Simulation summary

| formula | symmetry | case | theory | remark | result | measured |
|---|---|---|---|---|---|---|
| VCuAl | P4/nmm | (001) surface, d_slab = 8.4 Å | SCAN+rVV10 | - | mean density of states in a window of roughly ±0.2 eV centred on EF 0.563 states/eV per atom | - |
| InPd4Sb3 | Imm2 | - | GGA-PBEsol | - | ΔEf -0.47 eV/atom | - |
| Pt4Ni8Al11Ga | I4/mmm | - | MS-PBEl | - | mean density of states in a window of roughly ±0.4 eV centred on EF 0.397 states/eV per atom | - |
| WMo5Al2 | P-4m2 | - | GGA-PBEsol | - | mean density of states in a window of roughly ±0.4 eV centred on EF 0.430 states/eV per atom | - |
| HgZn2SeTe2 | P3m1 | Au incorporated on the Zn sublattice (Au(Zn)) (site 2 of 4), 1/12 substitution | HSE06 hybrid DFT | doubtful | net magnetic moment of the simulation cell (spin only) 0.000 μ_B; largest single-site spin moment (m_max) 0.000 μ_B | - |
| FeIrPt6 | I4/mmm | (100) surface, 9.6 Å film | DFT-LDA | - | electron work function 5.73 eV | - |
| α-quartz GeO2 | P3_121 | - | HISS | - | theoretical maximum bandgap in the neighbourhood of the Fermi energy 6.617 eV; theoretical energy of the lowest unoccupied state relative to the highest occupied state 6.617 eV | band gap = 6.6 eV (hexagonal, quartz type) |
| matlockite-type BaFI | P4/nmm | - | GGA-PBEsol | - | lattice constant a 4.613 Å; cell length c 7.897 Å; mass per unit volume 5.598 g cm⁻³; mean NN distance 2.969 Å; shortest interatomic contact 2.675 Å | a = 4.654, c = 7.962 Å (PbFCl type, single crystal, X-ray diffraction); BaFI (P4/nmm): density = 5.45 g/cm³ (Eu-doped) |
| VNi2Te3 | P21/m | sheet, 2 layers | rVV10 | - | cleavage energy 0.51 J m-2 | - |
| Be2Cu4SnGeS8 | C2 | - | GGA-PBEsol | doubtful: it relaxed to a cell whose proportions differ from the given one's by over 8% | harmonic mean of the directional hole effective masses 0.447 mₑ; optical transition energy (median) 4.220 eV; enthalpy of mixing ΔH_mix from the I-4 end members BeCu2GeS4 and BeCu2SnS4 4.119 meV atom⁻¹ | - |
| orthorhombic PtSi | - | - | rMS-RPBEl | - | mean density of states in a window of roughly ±0.4 eV centred on EF 0.241 states/eV per atom | - |
| PtTeCl2 | P2_1/m | Sb incorporated on the Pt sublattice (Sb(Pt)), 1/8 substitution | vdW-DF-cx | doubtful: it includes the strain energy of another functional's geometry | ΔE_sub 0.34 eV | - |
| Au5Cu4 | - | (001) film, about 7 Å thick, with Ag for the outermost Au | HSE06 hybrid DFT | - | mean density of states in a window of roughly ±0.2 eV centred on EF 0.195 states/eV per atom | - |
| Hf3S3Se2Te | - | two-dimensional structure | HSE06 hybrid DFT | - | ionization potential (IP) 5.50 eV | - |
| Sr2Pd5P2 | P4/mmm | neutral interstitial B atom (B(i)), 36 atoms/cell | r2SCAN meta-GGA | - | maximum host-atom displacement 0.484 Å | - |
| BaAgVTe3 | P21/m | (010) surface, 8.5 Å film | r2SCAN meta-GGA | - | ionization potential (IP) 4.44 eV | - |
| CaGeO3 | R-3 | neutral vacancy on the Ca sublattice (V(Ca)), relative to the pure elements, supercell of 40 atoms | MACE-MPA-0 (machine-learned potential) | - | E_form 6.82 eV | - |
| Ag2ZnGeS4 | Pmn21 | (110) surface, 10.2 Å film | r2SCAN meta-GGA | - | surface energy per unit area 0.25 J m-2 | - |
| Ti5WZn2 | I4/mmm | (100) surface, 4.5 Å film | HISS | doubtful: it includes the strain energy of another functional's geometry | surface energy per unit area 2.25 J m-2 | - |
| NiZn6 | Cmcm | neutral vacancy on the Zn sublattice (V(Zn)) (next to 2 Ni and 7 Zn), 28 atoms/cell | rVV10 | - | mean density of states in a window of roughly ±0.4 eV centred on EF 0.319 states/eV per atom | - |
| Ag2CuSnSe4 | I-4 | (100) surface, d_slab = 11.7 Å | HSEsol | - | theoretical min. direct gap 0.262 eV | - |
| SnTaNbO6 | Cm | - | GGA-PBEsol | - | lowest ω_opt(Γ) (< 0 if imaginary) -66.60 cm-1 | - |
| Au4Ag3Al | P4/mmm | neutral Ag-on-Au antisite (Ag(Au)) (13-fold site), relative to the pure elements, supercell of 32 atoms | AM05 | doubtful: it includes the strain energy of another functional's geometry | E_form 0.29 eV | - |
| Ag2GeTe3 | Imm2 | (010) surface, d_slab = 13.1 Å | GGA-PBEsol | - | surface energy per unit area 0.24 J m-2 | - |